Q: What does rev-vdW-DF2//r2SCAN+rVV10 give for the reaction B (second layer) + Ge (top layer) → B (top layer) + Ge (second layer) (direct exchange between the top two layers; the two bonded atoms swap places directly, with no adatom or vacancy to help) on adsorbate-free Ge(001)-(2×1) (surface cell area 2.56 nm²) (remark: not checked against measurements; a bare dimer is flat rather than buckled in some state)?
A: The net energy change on reaction, ΔE is 0.30 eV and the reaction energy into the product at the optimal site identified is 0.16 eV.

Q: What does r2SCAN on r2SCAN+rVV10 geometries give for the reaction Si-H + NH3 → Si-NH2 + H2 of one molecule with one Si-H bond in amorphous hydrogenated silicon carbonitride (a-SiCN:H) containing 39 at.% hydrogen (Si36N22C28H54 model) (one typical 1.47 Å Si–H bond, bonded neighbours: 1 H and 3 N for the target Si, 1 Si for the outgoing H) (remark: the same calculation in r2SCAN+rVV10 missed its lab check on reaction energies; the glass is a bond-switching model)?
A: The E(reacted glass) + E(gas-phase by-product) − E(pristine glass) − E(gas-phase reactant) is -0.25 eV.

Q: What does optB88-vdW//r2SCAN+rVV10 give for the reaction Mo(MeCp)(CO)2(NO) → Mo(MeCp)(CO)(NO)* + CO (Mo(MeCp)(CO)2(NO) = dicarbonyl(methylcyclopentadienyl)(nitrosyl)molybdenum) on silicon (100) surface, 2×1 dimer reconstruction, with one hydrogen atom on each dimer atom (1.18 nm² surface unit cell) (remark: not checked against measurements)?
A: The E(adsorbed products) − E(separated reactants) is 0.15 eV, the E(separated products) − E(separated reactants) is 0.32 eV and the reaction energy for desorption of the gaseous product is 0.17 eV.

Q: What does rev-vdW-DF2 give for the splitting of adsorbed Ta(NH2)I3 into adsorbed Ta(NH2)I2 and one iodine adatom on the nitrogen-terminated (10-11) plane of epsilon-phase TaN (remark: this method puts whole depositions too far uphill)?
A: The ΔE_rxn (species adsorbed separately) is -0.50 eV.

Task: estimate the rev-vdW-DF2 result for Rh(111): C2H6* → 2 CH3* (remark: not checked against measurements).
Answer: ΔE_rxn (species adsorbed separately) 0.23 eV

Q: What does r2SCAN+rVV10 give for the reaction AlEt3 → AlEt2* + Et* (AlEt3 = triethylaluminium) at a full inhibitor layer of (dimethylamino)trimethylsilane (bound by SiMe3(NMe2) → SiC5H14N* + ½ H2; 2.0 per nm²) on clean W(110) surface (1.48 nm² surface unit cell) (remark: not checked against measurements)?
A: The E(adsorbed products) − E(separated reactants) is -1.40 eV.

Q: What does optB88-vdW//r2SCAN+rVV10 give for the reaction Ta(NMe2)5 → Ta(NMe2)4* + NMe2* (Ta(NMe2)5 = pentakis(dimethylamido)tantalum) at a full inhibitor layer of acetic acid (bound by AcOH → C2H3O2* + ½ H2; 6.7 per nm²) on clean Cu(111) surface (1.48 nm² surface unit cell) (remark: not checked against measurements; a product has no bond to the surface, and might desorb; a surface atom is drawn up, over an unknown barrier; the inhibitors move aside, over an unknown barrier)?
A: The E(adsorbed products) − E(separated reactants) is 1.21 eV.

Task: estimate the r2SCAN+rVV10//rev-vdW-DF2 result for the loss of one H atom from adsorbed CH3C(O)2CHC(CH2)O to the Mo(111) surface, leaving CH3C(O)2CC(CH2)O* and H* (remark: not checked against measurements).
Answer: ΔE_rxn (species adsorbed separately) -0.23 eV

Task: estimate the optB88-vdW//rev-vdW-DF2 result for dissociation of adsorbed SiCl3OCH3 into SiCl2OCH3* and Cl* on Si-terminated TaSi2(10-12) (remark: not checked against measurements).
Answer: ΔE_rxn (species adsorbed separately) -1.18 eV

Q: What does ωB97M-V//r2SCAN+rVV10 give for the reaction HfCl4 → HfCl3* + Cl* on amorphous TiO2 with 4.1 OH/nm² (1.46 nm² surface unit cell) (remark: not checked against measurements; one patch of a glass that a learned potential made; other bonds change too)?
A: The E(adsorbed products) − E(separated reactants) is -1.75 eV.

Task: estimate the optB88-vdW//rev-vdW-DF2 result for SiI2N(CH3)2(ads) → N(CH3)2(ads) + SiI2(ads) on Si-terminated t-MoSi2(112) (remark: not checked against measurements; a pose with a barely broken bond is lower).
Answer: ΔE_rxn (species adsorbed separately) 0.03 eV

Q: What does HSE06-D3(BJ)//r2SCAN+rVV10 give for the reaction O-H* + HfCpCl3 → O-HfCl3* + CpH (HfCpCl3 = trichloro(cyclopentadienyl)hafnium) on (0001) surface of β-Si3N4 with 6.0 OH and 6.0 NH groups per square nanometre (1.50 nm² surface unit cell) (remark: not checked against measurements; the slab has a lower form)?
A: The E(adsorbed products) − E(separated reactants) is -0.58 eV, the E(separated products) − E(separated reactants) is -0.02 eV and the reaction energy for desorption of the gaseous product is 0.56 eV.